DFT results

(0001)-oriented wurtzite Ga0.67Sc0.33N between short-circuited carbon-terminated TiC(111) electrodes, 8 cation planes thick, ordered alloy with zigzag chains of the rarer cation, rock-salt TiC strained to fit the film, single domain, at the interface that the polarization points toward | r2SCAN+rVV10 (remark: not checked against measurements; the electrode is strained by up to 6.3%; an electrode reconstructed; an interface reacted) | areal number density of film Sc to electrode Ti contacts: 3.5 per nm² | shortest Sc(film)–Ti(electrode) distance: 3.65 angstrom | average Sc(film)–Ti(electrode) bond length: 3.65 angstrom